Formula	Space group	Case	experiment	Method	Remark	Result
ZrCuSiAs	P4/nmm	-	a = 3.674, c = 9.571 Å (ZrCuSiAs type)	PBE	-	cell length a 3.674 angstrom; lattice parameter c 9.687 angstrom
C2 Si1 Zr1	P63mc, #186	Sc substituting for Zr (Sc_Zr), with 12.5% scandium and +1% equibiaxial strain parallel to (0001) in the ordered crystal's frame	-	PBEsol	doubtful	net spin magnetisation per cell 0.312 μB; largest local spin magnetic moment μ_spin 0.018 μB
Lu1 Ni4 Sn1	F-43m, #216	neutral Lu-on-Ni antisite defect (Lu_Ni), 24-atom supercell, referenced to the pure elements	-	PBE	-	formation energy E_f 1.21 eV
Co3 Pd1 Si4	R3, #146	neutral Co-on-Pd antisite defect (Co_Pd), 32-atom supercell, referenced to the pure elements	-	SevenNet-0 (machine-learned potential)	-	formation energy E_f -0.50 eV